First-principles data

Q: What does r²SCAN give for a neutral Hf_Co center (13-fold site) in BCo6Hf2 (space group P4/mmm) (36-atom cell)?
A: The average outward breathing displacement of the defect's nearest neighbours is 0.070 Å and the maximum host-atom displacement Δr_max is 0.190 Å.

Q: What does r²SCAN give for B4Nb3V (space group Cm)?
A: The mean density of states in a window of roughly ±0.4 eV centred on EF is 0.267 states/eV per atom and the mixing energy relative to NbB and VB in the Cmcm structure is 45.09 meV/atom.